First-principles data

r2SCAN+D3(BJ) predicts that a sheet of SbP (+3% biaxial strain in its plane) (remark: doubtful) has an ionization potential of 4.68 eV.

PBE+D3(BJ) gives an ultrathin sheet of ordered GaSe0.5S0.5 (remark: doubtful) an ionization potential of 6.13 eV.

PBEsol gives an ultrathin sheet of ordered AlSe0.5S0.5 (remark: doubtful) an ionization potential of 6.08 eV.

HSE06 gives an ultrathin sheet of ZrS2 an ionization potential of 7.06 eV.

LDA predicts that an ultrathin sheet of BiSb3Se2Te4 has an ionization potential of 5.38 eV.

r²SCAN gives a sheet of SnSe (remark: doubtful: it relaxed to a cell whose proportions differ from the given one's by over 8%) an ionization potential of 4.79 eV.

PBEsol gives an ultrathin sheet of GeC (uniaxial Δa/a_0 = +1.6% at fixed transverse dimensions, with a the shortest lattice vector) an ionization potential of 4.94 eV.

PBEsol predicts that a sheet of SnSSe has an ionization potential of 6.13 eV.

r²SCAN gives an ultrathin sheet of GeSe (uniaxial strain ε_yy = +1%, y in-plane and ⊥ shortest lattice vector) an ionization potential of 4.30 eV.

PW91 predicts that an ultrathin sheet of BiSbSeTe2 (remark: doubtful) has an ionization potential of 5.85 eV.

HSE06 predicts that a sheet of WMoSe4 (+0.5% biaxial strain in its plane) has an ionization potential of 5.62 eV.

HSE06@PBE predicts that an ultrathin sheet of MoSeTe has an ionization potential of 5.09 eV.

PBE+D3(BJ) gives an ultrathin sheet of GaSe (fixed GaTe cell) an ionization potential of 5.70 eV.

r²SCAN gives an ultrathin sheet of BiSbI6 (uniaxial strain ε_xx = -2%, x ∥ shortest lattice vector) an ionization potential of 6.53 eV.

HSE06@PBE predicts that an ultrathin sheet of InS (uniaxial Δa/a_0 = +4.5% at fixed transverse dimensions, with a the shortest lattice vector) has an ionization potential of 6.75 eV.

r²SCAN predicts that an ultrathin sheet of Hf3S4Se2 (both in-plane lattice constants changed by -0.75%) has an ionization potential of 6.20 eV.